Computed values

ZrSeS (space group Cm) | DFT (LDA) (remark: doubtful: it includes the strain energy of another functional's geometry) | alloy formation enthalpy from the P63mc parent compounds ZrS₂ and ZrSe₂ 3.529 meV/atom